Task: estimate the r2SCAN with a full core hole result for an O atom (of a hydroxyl; neighbours Zn at 2.03 Å (which has 4 O), Zn at 2.09 Å (4 O), In at 2.15 Å (5 O); H at 0.980 Å; 0.98 Å from the defect) at interstitial H (charge +1; as a hydroxyl; nearest metals Zn at 2.4 Å, In at 2.5 Å, Zn at 2.8 Å, Zn at 2.9 Å and Ga at 3.2 Å) in amorphous InGaZnO4 of low density (4.75 g/cm³) (1 eV broadening, energy scale calibrated to ZnO's measured peak) (remark: such values missed their lab check; a learned potential made the glass; includes a lasting rearrangement of the glass).
Answer: O K-edge XANES onset energy at σ = 0.25 Mb 533.59 eV, centre of gravity of the oxygen K-edge X-ray absorption spectrum over 528–548 eV 539.60 eV, energy of the 1st of 2 peaks in the oxygen K-edge X-ray absorption spectrum 535.9 eV and position of the 2nd of 2 oxygen K-edge absorption peaks 538.5 eV